Simulation summary

compound & symmetry & case & method & remark & result \\
\hline
monoclinic Sr$_2$RuFeO$_6$ & C2/m, No. 12 & - & BEEF-vdW & - & N(E) within ~0.2 eV of E$_F$ 0.534 states/eV per atom; spin polarisation of the electronic states near the Fermi level 56.69 % \\
tetragonal ErLi$_2$Au$_3$ & P4/mmm, No. 123 & - & hybrid DFT (HSE06) & not the ground state & calculated energy band gap 0.00 eV \\
triclinic CuGaCl$_4$ & P-1, No. 2 & - & rev-vdW-DF2 & - & calculated energy band gap 1.73 eV \\
TaHf2S2Se4 & Cm & - & DFT (r2SCAN) & - & N(E) within ~0.2 eV of E$_F$ 0.402 states/eV per atom \\
Cs3SbF6 & R3 & - & hybrid DFT (HSE06) & - & formation energy per atom -2.68 eV/atom \\
hexagonal PtCu$_6$Pb & P-6m2, No. 187 & - & PET-OMat-S (machine-learned potential) & - & volume 14.1 Å³ per atom \\
tetragonal K$_2$ZrF$_4$Br$_2$ & I4/mmm, No. 139 & - & SevenNet-0 (machine-learned potential) & - & bulk modulus B$_0$ 15 GPa \\
HgTeSe2 & C2/m & - & vdW-DF3-opt2 & - & volume 27.5 Å³ per atom \\
tetragonal ZnRhSi$_2$ & P4/nmm, No. 129 & - & DFT (LDA) & - & calculated energy band gap 0.00 eV \\
orthorhombic Cu$_2$CdSiTe$_4$ & Ama2, No. 40 & - & DFT (r2SCAN) & - & formation energy per atom -0.21 eV/atom \\
Ga4AlInN6 & Cmmm & +0.8% uniaxial strain along [001] & PET-OMat-S (machine-learned potential) & - & volume 10.2 Å³ per atom \\
InAlAs2 & P3m1 & -1% biaxial strain in the (11-20) plane & DFT-PBEsol & without LO-TO splitting & ω$_{max}$(Γ) 348 1/cm \\